crystal; case; theory; remark; ¹⁷⁷Hf HFC principal value A_ii (lowest in magnitude) [MHz]; principal component of A(¹⁷⁷Hf) with the second-largest magnitude [MHz]; ¹⁷⁷Hf A-tensor eigenvalue of largest magnitude [MHz]
monoclinic hafnium(IV) oxide; Tc incorporated on the Hf sublattice, charge -2, spin 1/2, about C1 symmetry, nucleus: Hf with 7 O at 2.00 to 2.25 Å, 3.28 Å from the atom with the most spin; HSE06; "hardly checked against measurements for such a metal; the isotropic part lacks core polarization"; 5.86; 6.02; 6.72